When a Br$_{\mathrm{O}}$ center (4-fold site) in orthorhombic LaTiO$_{3}$ (1 in 24) is calculated with BEEF-vdW, the electronic DOS in a window of about ±0.4 eV centered on the Fermi energy is 0.614 states/eV per atom. When As substituting for Sn (site 2 of 4) in La3Ru2Sn7 (P2/m) (1 in 14) is calculated with DFT-r2SCAN, the electronic DOS in a window of about ±0.4 eV centered on the Fermi energy is 0.587 states/eV per atom. When a neutral Sn$_{\mathrm{Si}}$ center (site 7 of 7) in triclinic Sn$_{8}$Si$_{7}$C (P1) (32-atom cell) is calculated with HSE03, the electronic DOS in a window of about ±0.4 eV centered on the Fermi energy is 0.109 states/eV per atom. We ran DFT-r2SCAN on a neutral Bi$_{\mathrm{In}}$ center in orthorhombic MgInBi (Pnma) (24-atom cell) and found that its electronic DOS in a window of about ±0.4 eV centered on the Fermi energy is 0.302 states/eV per atom. When a Ga$_{\mathrm{Ge}}$ center in cubic Sc$_{4}$Rh$_{7}$Ge$_{6}$ (Im$\bar{3}$m) (1 in 12) is calculated with r2SCAN+SOC, the electronic DOS in a window of about ±0.4 eV centered on the Fermi energy is 0.427 states/eV per atom. We ran mBEEF on orthorhombic Ti$_{2}$NbAl$_{9}$ (Immm) and found that its electronic DOS in a window of about ±0.4 eV centered on the Fermi energy is 0.358 states/eV per atom. When tetragonal MgNi$_{2}$P$_{2}$ (I4/mmm) is calculated with DFT-HSE06, the electronic DOS in a window of about ±0.4 eV centered on the Fermi energy is 0.306 states/eV per atom. When tetragonal Ba2CuTeO6 (I4/mmm, no. 139) is calculated with DFT-PBEsol, the electronic DOS in a window of about ±0.4 eV centered on the Fermi energy is 0.247 states/eV per atom, the spin polarisation in the vicinity of the Fermi level is -32.39 % and the maximum atom-resolved spin moment is 0.570 Bohr magnetons. When a neutral V$_{\mathrm{Ir}}$ center (next to 10 Ir and 2 Zn) in cubic Ir$_{7}$Zn (Fm$\bar{3}$m) (32-atom cell) is calculated with r2SCAN-L, the electronic DOS in a window of about ±0.4 eV centered on the Fermi energy is 0.853 states/eV per atom. When an As$_{\mathrm{Pt}}$ center in damiaoite (PtIn$_{2}$) (1 in 8) is calculated with MS-PBEl, the electronic DOS in a window of about ±0.4 eV centered on the Fermi energy is 0.325 states/eV per atom. We ran DFT-r2SCAN on a Mo$_{\mathrm{Al}}$ center in Heusler NbRu$_{2}$Al (1 in 8) and found that its electronic DOS in a window of about ±0.4 eV centered on the Fermi energy is 0.276 states/eV per atom. We ran DFT-r2SCAN on a neutral Ru$_{\mathrm{Ir}}$ center (14-fold site) in tetragonal RuIr$_{2}$NiAl$_{4}$ (P4mm) (32-atom cell) and found that its electronic DOS in a window of about ±0.4 eV centered on the Fermi energy is 0.243 states/eV per atom. When a neutral V$_{\mathrm{Pd}}$ center (site 2 of 4) in tetragonal Nb$_{2}$Pd$_{9}$Sb (P4/mmm) (24-atom cell) is calculated with DFT (LDA), the electronic DOS in a window of about ±0.4 eV centered on the Fermi energy is 0.737 states/eV per atom. When an Al$_{\mathrm{Ge}}$ center (site 4 of 5) in monoclinic Ge$_{5}$Si$_{2}$C (Pm) (10% Al) is calculated with DFT-r2SCAN, the electronic DOS in a window of about ±0.4 eV centered on the Fermi energy is 0.171 states/eV per atom. When trigonal NiCu$_{2}$ (P$\bar{3}$m1) is calculated with v2-sregTM, the electronic DOS in a window of about ±0.4 eV centered on the Fermi energy is 0.674 states/eV per atom. When a Pt$_{\mathrm{Pd}}$ center (4-fold site) in tetragonal Ca$_{2}$MgPd$_{3}$As$_{4}$ (P$\bar{4}$m2) (1 in 12) is calculated with HISS, the electronic DOS in a window of about ±0.4 eV centered on the Fermi energy is 0.279 states/eV per atom.